DFT results

crystal; space group; system; theory; remark; result
TaNbVC2; R3m, no. 160; P incorporated on the C sublattice (next to 3 Ta and 3 V), 1/14 substitution; r2SCAN+SOC; -; DOS within ~0.4 eV of EF 0.454 states/eV per atom
ordered Al0.5In0.5Bi2Se4; P2/m, no. 10; -; r2SCAN; doubtful: it relaxed to a cell whose proportions differ from the given one's by over 8%; DOS within ~0.4 eV of EF 0.357 states/eV per atom
Co3Pt2Cu3; Pmmm, no. 47; Ag incorporated on the Cu sublattice (next to 6 Co, 2 Cu and 4 Pt), 1/12 substitution; PBEsol; -; "DOS within ~0.4 eV of EF 1.125 states/eV per atom; spin polarisation near the Fermi level -68.03 %; total spin moment per cell 24.6 Bohr magnetons; largest local spin magnetic moment μ_spin 1.852 Bohr magnetons"
LaAu6; C2/c; -; BEEF-vdW; -; DOS within ~0.4 eV of EF 0.383 states/eV per atom
UPd2Al3; P6/mmm, no. 191; neutral Pd-on-U antisite, 36 atoms per supercell; HSE06; not the ground state; "DOS within ~0.4 eV of EF 0.385 states/eV per atom; spin polarisation near the Fermi level 11.71 %; total spin moment per cell 14.09 Bohr magnetons; largest local spin magnetic moment μ_spin 2.529 Bohr magnetons"
Y2AuZn; P4/mmm, no. 123; Ag incorporated on the Au sublattice, 1/8 substitution; r2SCAN+SOC; -; DOS within ~0.4 eV of EF 0.616 states/eV per atom
ordered NbS0.5Se1.5; P-6m2, no. 187; neutral Nb vacancy (site 3 of 3), 36 atoms per supercell; HSE06+D3(BJ); doubtful: the cells may differ in a second way, such as a distortion that only some of them made, so their differences needn't come from the stated change; DOS within ~0.4 eV of EF 0.610 states/eV per atom
HfAu6In; C2/m, no. 12; -; PBEsol; -; DOS within ~0.4 eV of EF 0.253 states/eV per atom